compound & symmetry & case & measured & theory & remark & result \\
\hline
ceria (CeO2) & Fm-3m & +2.25% biaxial strain in the (001) plane & - & r2SCAN meta-GGA & - & hole mass (harmonic mean over directions) 1.468 m_e; energy relative to the unstrained cell 15.44 meV/atom; mean in-plane stress, positive in tension 8.554 GPa \\
Al$_2$AsGaP$_2$ & I$\bar{4}$m2, no. 119 & - & - & DFT (PBEsol) & - & hole mass (harmonic mean over directions) 0.257 m_e; shear modulus (Hill average) 45.33 GPa; Young's modulus (Hill average) 114.6 GPa; elastic constant C11 150.4 GPa; elastic constant C12 31.94 GPa \\
Tl2InGaSe4 & I-42m & - & - & rev-vdW-DF2 & - & hole mass (harmonic mean over directions) 0.450 m_e \\
wurtzite AlN & P6$_3$mc, no. 186 & - & - & DFT-LDA & - & hole mass (harmonic mean over directions) 0.674 m_e \\
Al$_2$Cu$_3$LaO$_6$ & C2/m, no. 12 & - & - & DFT (PBEsol) & - & hole mass (harmonic mean over directions) 2.225 m_e; shear modulus (Hill average) 56.63 GPa; Young's modulus (Hill average) 150.3 GPa; highest zone-centre vibration of the computed cell 748.2 cm⁻¹; Poisson's ratio (Hill average) 0.328; longitudinal speed of sound in a polycrystal 6.337 km/s \\
zinc-blende TeZn & - & -1% biaxial strain in the (110) plane & unstrained TeZn (F-43m): hole mass = 0.6 m_e (300 K) & RPBE & - & hole mass (harmonic mean over directions) 0.214 m_e \\
AlBAs2 & P-4m2 & - & - & PBEsol+SOC & - & hole mass (harmonic mean over directions) 0.212 m_e \\
CsK3Br4 & Pm-3m & - & - & DFT (PBEsol) & doubtful & hole mass (harmonic mean over directions) 1.105 m_e \\
GaGeHSr & P3m1, no. 156 & - & - & DFT (PBEsol) & - & hole mass (harmonic mean over directions) 0.207 m_e; shear modulus (Hill average) 42.61 GPa; Young's modulus (Hill average) 100.6 GPa; elastic constant C11 140.7 GPa; elastic constant C12 32.27 GPa \\
ScAlN2 & P-4m2 & on the lattice of GaAlN2 & - & DFT (PBEsol) & - & hole mass (harmonic mean over directions) 1.636 m_e \\
antifluorite Li$_2$Te & Fm$\bar{3}$m, no. 225 & - & - & r2SCAN meta-GGA & - & hole mass (harmonic mean over directions) 0.500 m_e \\
Al$_2$AsInSb$_2$ & I$\bar{4}$m2, no. 119 & - & - & DFT (PBEsol) & - & hole mass (harmonic mean over directions) 0.092 m_e; shear modulus (Hill average) 27.43 GPa; Young's modulus (Hill average) 70.49 GPa; elastic constant C11 98.08 GPa; elastic constant C12 25.52 GPa \\